First-principles data

| compound | system | method | remark | result |
|---|---|---|---|---|
| gas-phase reaction AsH3 + NH3 → AsH2(NH2) + H2 | - | transition-state theory on CCSD(T)//PBE0-D3(BJ) | not checked against measurements; the barrier from the reactants' complex may be much higher | log10(k_obs/s⁻¹) under pseudo-first-order conditions, 100 Pa co-reactant, 200 °C -25.0; log10(k_obs/s⁻¹) under pseudo-first-order conditions, 100 Pa co-reactant, 300 °C -20.0; log10(k_obs/s⁻¹) under pseudo-first-order conditions, 100 Pa co-reactant, 400 °C -16.5 |
| gas-phase reaction AsEt3 + HF → AsEt2F + C2H6 | - | transition-state theory on PBE0-D3(BJ) | not checked against measurements; the barrier from the reactants' complex may be much higher | log10(k_obs/s⁻¹) under pseudo-first-order conditions, 100 Pa co-reactant, 200 °C -18.3; log10(k_obs/s⁻¹) under pseudo-first-order conditions, 100 Pa co-reactant, 300 °C -14.6; log10(k_obs/s⁻¹) under pseudo-first-order conditions, 100 Pa co-reactant, 400 °C -11.9 |
| the gas-phase reaction Sn(dmamp)2 + H2O → Sn(OH)(dmamp) + Hdmamp | dmamp: 1-dimethylamino-2-methyl-2-propoxo | transition-state theory on ωB97M-V//PBE0-D3(BJ) | not checked against measurements; the saddle lies below the separated products; the barrier from the reactants' complex may be much higher | log10(k_obs/s⁻¹) under pseudo-first-order conditions, 100 Pa co-reactant, 200 °C -2.5; log10(k_obs/s⁻¹) under pseudo-first-order conditions, 100 Pa co-reactant, 300 °C -1.7; log10(k_obs/s⁻¹) under pseudo-first-order conditions, 100 Pa co-reactant, 400 °C -1.1 |
| gas-phase reaction MoCpH(CO)3 + NH3 → MoH(NH2)(CO)3 + CpH | - | transition-state theory on r2SCAN-D4//PBE0-D3(BJ) | not checked against measurements; the saddle lies below the separated products; the barrier from the reactants' complex may be much higher | log10(k_obs/s⁻¹) under pseudo-first-order conditions, 100 Pa co-reactant, 200 °C -17.0; log10(k_obs/s⁻¹) under pseudo-first-order conditions, 100 Pa co-reactant, 300 °C -13.7; log10(k_obs/s⁻¹) under pseudo-first-order conditions, 100 Pa co-reactant, 400 °C -11.3 |
| gas-phase reaction RuCpEt(CO)2 + H2 → RuCpH(CO)2 + C2H6 | - | transition-state theory on r2SCAN-D4//PBE0-D3(BJ) | not checked against measurements; oxidative addition wasn't searched | log10(k_obs/s⁻¹) under pseudo-first-order conditions, 100 Pa co-reactant, 200 °C -15.7; log10(k_obs/s⁻¹) under pseudo-first-order conditions, 100 Pa co-reactant, 300 °C -12.2; log10(k_obs/s⁻¹) under pseudo-first-order conditions, 100 Pa co-reactant, 400 °C -9.8 |
| gas-phase reaction Rh(C5Me5)(CO)2 + NH3 → Rh(NH2)(CO)2 + C5Me5H | - | transition-state theory on ωB97M(2)//PBE0-D3(BJ) | not checked against measurements; the saddle lies below the separated products; the barrier from the reactants' complex may be much higher | log10(k_obs/s⁻¹) under pseudo-first-order conditions, 100 Pa co-reactant, 200 °C -15.8; log10(k_obs/s⁻¹) under pseudo-first-order conditions, 100 Pa co-reactant, 300 °C -12.7; log10(k_obs/s⁻¹) under pseudo-first-order conditions, 100 Pa co-reactant, 400 °C -10.5 |
| gas-phase reaction Si(OEt)4 + H2O → Si(OH)(OEt)3 + EtOH | - | transition-state theory on r2SCAN-D4//PBE0-D3(BJ) | not checked against measurements; the barrier from the reactants' complex may be much higher | log10(k_obs/s⁻¹) under pseudo-first-order conditions, 100 Pa co-reactant, 200 °C -7.0; log10(k_obs/s⁻¹) under pseudo-first-order conditions, 100 Pa co-reactant, 300 °C -5.4; log10(k_obs/s⁻¹) under pseudo-first-order conditions, 100 Pa co-reactant, 400 °C -4.3 |
| gas-phase reaction La(Me-amd)3 + H2O → La(OH)(Me-amd)2 + HMe-amd | Me-amd: N,N'-dimethylacetamidinato | transition-state theory on r2SCAN-D4//PBE0-D3(BJ) | not checked against measurements; the saddle lies below the separated products; the reactants first form a complex; the barrier from the reactants' complex may be much higher; at the collision or kT/h limit | log10(k_obs/s⁻¹) under pseudo-first-order conditions, 100 Pa co-reactant, 200 °C 7.0 |
| gas-phase reaction SiHMe3 + HF → SiMe3F + H2 | - | transition-state theory on r2SCAN-D4//PBE0-D3(BJ) | not checked against measurements; the barrier from the reactants' complex may be much higher | log10(k_obs/s⁻¹) under pseudo-first-order conditions, 100 Pa co-reactant, 200 °C -7.6; log10(k_obs/s⁻¹) under pseudo-first-order conditions, 100 Pa co-reactant, 300 °C -5.7; log10(k_obs/s⁻¹) under pseudo-first-order conditions, 100 Pa co-reactant, 400 °C -4.4 |
| gas-phase reaction TaI5 + HF → TaFI4 + HI | - | transition-state theory on ωB97M-V//PBE0-D3(BJ) | not checked against measurements; the barrier from the reactants' complex may be much higher | log10(k_obs/s⁻¹) under pseudo-first-order conditions, 100 Pa co-reactant, 200 °C 2.2; log10(k_obs/s⁻¹) under pseudo-first-order conditions, 100 Pa co-reactant, 300 °C 2.4; log10(k_obs/s⁻¹) under pseudo-first-order conditions, 100 Pa co-reactant, 400 °C 2.5 |
| gas-phase reaction GeBr4 + H2O → GeBr3(OH) + HBr | - | transition-state theory on ωB97M(2)//PBE0-D3(BJ) | not checked against measurements; the barrier from the reactants' complex may be much higher | log10(k_obs/s⁻¹) under pseudo-first-order conditions, 100 Pa co-reactant, 200 °C -8.2; log10(k_obs/s⁻¹) under pseudo-first-order conditions, 100 Pa co-reactant, 300 °C -6.3; log10(k_obs/s⁻¹) under pseudo-first-order conditions, 100 Pa co-reactant, 400 °C -4.9 |
| gas-phase reaction ZrBr4 + H2S → ZrBr3(SH) + HBr | - | transition-state theory on PBE0-D3(BJ) | not checked against measurements; the saddle lies below the separated products; the barrier from the reactants' complex may be much higher | log10(k_obs/s⁻¹) under pseudo-first-order conditions, 100 Pa co-reactant, 200 °C -2.7; log10(k_obs/s⁻¹) under pseudo-first-order conditions, 100 Pa co-reactant, 300 °C -1.6; log10(k_obs/s⁻¹) under pseudo-first-order conditions, 100 Pa co-reactant, 400 °C -0.8 |
| the gas-phase reaction NiBr2 + NH3 → NiBr(NH2) + HBr | - | transition-state theory on r2SCAN-D4//PBE0-D3(BJ) | not checked against measurements; the saddle lies below the separated products; the barrier from the reactants' complex may be much higher | log10(k_obs/s⁻¹) under pseudo-first-order conditions, 100 Pa co-reactant, 200 °C -4.4; log10(k_obs/s⁻¹) under pseudo-first-order conditions, 100 Pa co-reactant, 300 °C -3.0; log10(k_obs/s⁻¹) under pseudo-first-order conditions, 100 Pa co-reactant, 400 °C -1.9 |
| gas-phase reaction Si3H8 + HF → SiH(SiH3)2F + H2 | - | transition-state theory on ωB97M(2)//PBE0-D3(BJ) | not checked against measurements; the barrier from the reactants' complex may be much higher | log10(k_obs/s⁻¹) under pseudo-first-order conditions, 100 Pa co-reactant, 200 °C -12.1; log10(k_obs/s⁻¹) under pseudo-first-order conditions, 100 Pa co-reactant, 300 °C -9.4; log10(k_obs/s⁻¹) under pseudo-first-order conditions, 100 Pa co-reactant, 400 °C -7.6 |
| gas-phase reaction GaMe3 + H2O → GaMe2(OH) + CH4 | - | transition-state theory on r2SCAN-D4//PBE0-D3(BJ) | not checked against measurements; the barrier from the reactants' complex may be much higher | log10(k_obs/s⁻¹) under pseudo-first-order conditions, 100 Pa co-reactant, 200 °C -0.5; log10(k_obs/s⁻¹) under pseudo-first-order conditions, 100 Pa co-reactant, 300 °C 0.1; log10(k_obs/s⁻¹) under pseudo-first-order conditions, 100 Pa co-reactant, 400 °C 0.6 |
| gas-phase reaction PBr3 + NH3 → PBr2(NH2) + HBr | - | transition-state theory on CCSD(T)//PBE0-D3(BJ) | not checked against measurements; the barrier from the reactants' complex may be much higher | log10(k_obs/s⁻¹) under pseudo-first-order conditions, 100 Pa co-reactant, 200 °C -0.7; log10(k_obs/s⁻¹) under pseudo-first-order conditions, 100 Pa co-reactant, 300 °C -0.1; log10(k_obs/s⁻¹) under pseudo-first-order conditions, 100 Pa co-reactant, 400 °C 0.3 |
| gas-phase reaction VCl4 + NH3 → VCl3(NH2) + HCl | - | transition-state theory on r2SCAN-D4//PBE0-D3(BJ) | not checked against measurements; the barrier from the reactants' complex may be much higher | log10(k_obs/s⁻¹) under pseudo-first-order conditions, 100 Pa co-reactant, 200 °C -3.4; log10(k_obs/s⁻¹) under pseudo-first-order conditions, 100 Pa co-reactant, 300 °C -2.2; log10(k_obs/s⁻¹) under pseudo-first-order conditions, 100 Pa co-reactant, 400 °C -1.4 |
| gas-phase reaction SrCp2 + H2O → SrCp(OH) + CpH | - | transition-state theory on CCSD(T)//PBE0-D3(BJ) | not checked against measurements; the saddle lies below the separated products; the barrier from the reactants' complex may be much higher | log10(k_obs/s⁻¹) under pseudo-first-order conditions, 100 Pa co-reactant, 200 °C 0.1; log10(k_obs/s⁻¹) under pseudo-first-order conditions, 100 Pa co-reactant, 300 °C 0.9; log10(k_obs/s⁻¹) under pseudo-first-order conditions, 100 Pa co-reactant, 400 °C 1.2 |
| the gas-phase reaction MoI3 + SiH4 → MoHI2 + SiH3I | - | transition-state theory on ωB97M-V//PBE0-D3(BJ) | not checked against measurements; the saddle lies below the separated products; oxidative addition wasn't searched | log10(k_obs/s⁻¹) under pseudo-first-order conditions, 100 Pa co-reactant, 200 °C -2.5; log10(k_obs/s⁻¹) under pseudo-first-order conditions, 100 Pa co-reactant, 300 °C -1.6; log10(k_obs/s⁻¹) under pseudo-first-order conditions, 100 Pa co-reactant, 400 °C -0.9 |
| gas-phase reaction SiH2I2 + HF → SiHFI2 + H2 | - | transition-state theory on ωB97M-V//PBE0-D3(BJ) | not checked against measurements; the barrier from the reactants' complex may be much higher | log10(k_obs/s⁻¹) under pseudo-first-order conditions, 100 Pa co-reactant, 200 °C -11.0; log10(k_obs/s⁻¹) under pseudo-first-order conditions, 100 Pa co-reactant, 300 °C -8.5; log10(k_obs/s⁻¹) under pseudo-first-order conditions, 100 Pa co-reactant, 400 °C -6.7 |
| gas-phase reaction LaCp3 + H2O → LaCp2(OH) + CpH | - | transition-state theory on ωB97M-V//PBE0-D3(BJ) | not checked against measurements; the saddle lies below the separated products; the barrier from the reactants' complex may be much higher | log10(k_obs/s⁻¹) under pseudo-first-order conditions, 100 Pa co-reactant, 200 °C -0.8; log10(k_obs/s⁻¹) under pseudo-first-order conditions, 100 Pa co-reactant, 300 °C -0.1; log10(k_obs/s⁻¹) under pseudo-first-order conditions, 100 Pa co-reactant, 400 °C 0.4 |
| the gas-phase reaction Co(Me-amd)3 + H2O → Co(OH)(Me-amd)2 + HMe-amd | Me-amd: N,N'-dimethylacetamidinato | transition-state theory on ωB97M-V//PBE0-D3(BJ) | not checked against measurements; the saddle lies below the separated products; the products need a change of spin; the barrier from the reactants' complex may be much higher | log10(k_obs/s⁻¹) under pseudo-first-order conditions, 100 Pa co-reactant, 200 °C -3.3; log10(k_obs/s⁻¹) under pseudo-first-order conditions, 100 Pa co-reactant, 300 °C -2.3; log10(k_obs/s⁻¹) under pseudo-first-order conditions, 100 Pa co-reactant, 400 °C -1.6 |
| gas-phase reaction SiH3(NiPr2) + H2O → SiH3(OH) + HNiPr2 | - | transition-state theory on CCSD(T)//PBE0-D3(BJ) | not checked against measurements; the barrier from the reactants' complex may be much higher | log10(k_obs/s⁻¹) under pseudo-first-order conditions, 100 Pa co-reactant, 200 °C -7.0; log10(k_obs/s⁻¹) under pseudo-first-order conditions, 100 Pa co-reactant, 300 °C -5.5; log10(k_obs/s⁻¹) under pseudo-first-order conditions, 100 Pa co-reactant, 400 °C -4.4 |
| the gas-phase reaction Ga(NEtMe)3 + HF → GaF(NEtMe)2 + HNEtMe | - | transition-state theory on r2SCAN-D4//PBE0-D3(BJ) | not checked against measurements; the reactants first form a complex; the barrier from the reactants' complex may be much higher; at the collision or kT/h limit | log10(k_obs/s⁻¹) under pseudo-first-order conditions, 100 Pa co-reactant, 200 °C 6.9; log10(k_obs/s⁻¹) under pseudo-first-order conditions, 100 Pa co-reactant, 300 °C 6.9 |